Calculations on rhombohedral NaIn5Se5S3 in R3m, no. 160 with r²SCAN+rVV10 yield a calculated least direct gap of 0.51 eV. Calculations on orthorhombic SiH2BrF in Cmc2_1, no. 36 with hybrid DFT (HSE06) yield a calculated least direct gap of 6.07 eV. Calculations on orthorhombic Y(OH)2F in Pmmn, no. 59 with hybrid DFT (HSE06) yield a calculated least direct gap of 6.76 eV. With r²SCAN+U, we obtain for orthorhombic Mn2OCl2 in Fdd2, no. 43 a calculated least direct gap of 3.37 eV. Calculations on LuFe2Si2 in Pbcm with DFT (r2SCAN) yield a calculated least direct gap of 0.34 eV. With DFT (r2SCAN), we obtain for monoclinic K3MnN3 in C2/m, no. 12 a calculated least direct gap of 1.20 eV. Calculations on monoclinic Li2Fe3SbO8 in Cc, no. 9 with r²SCAN+U yield a calculated least direct gap of 2.26 eV. With DFT (r2SCAN), we obtain for monoclinic Cs4IrO4 in C2/m, no. 12 a calculated least direct gap of 1.06 eV. With hybrid DFT (HSE06), we obtain for orthorhombic Au3I2Cl in Cmme, no. 67 a calculated least direct gap of 2.56 eV. With r²SCANh, we obtain for hexagonal AuCN in P6mm, no. 183 a calculated least direct gap of 2.58 eV, a calculated band gap with spin-orbit coupling of 2.03 eV, a density of 6.99 g/cm³ and an energy above competing phases of 362 meV/atom. In the lab, AuCN (P6mm) shows a density of 7.14 g/cm³ (293 K). With HSE06+D3, we obtain for orthorhombic CaBiO2Cl in Cmcm, no. 63 a calculated least direct gap of 4.94 eV, a density of 5.96 g/cm³ and an energy above competing phases of 13 meV/atom. Calculations on monoclinic Ra2BiNbO6 in Cm, no. 8 with hybrid DFT (HSE06) yield a calculated least direct gap of 3.24 eV, a density of 8.45 g/cm³ and an energy above competing phases of 39 meV/atom.